Calculated properties

r²SCAN run on V_Ga + 3H complex near the amorphous HfO2/amorphous InGa3Zn2O8 interface, 3.0 Å into the amorphous InGa3Zn2O8 from interface 1 (remark: one site in one model; shallow levels aren't counted; includes a wider rearrangement of the stack) finished: q(E_F = E_VBM), a-InGa3Zn2O8 = 3 e, charge state of lowest formation energy at the conduction band minimum of amorphous InGa3Zn2O8 = 0.00 e
HISS run on W_Ga + H near the interface of amorphous Al2O3 on amorphous InGa3Zn2O8, 6.3 Å into the amorphous InGa3Zn2O8 from interface 1 (remark: one site in one model; shallow levels aren't counted; includes a wider rearrangement of the stack) finished: q(E_F = E_VBM), a-InGa3Zn2O8 = 4 e, charge state of lowest formation energy at the conduction band minimum of amorphous InGa3Zn2O8 = 3 e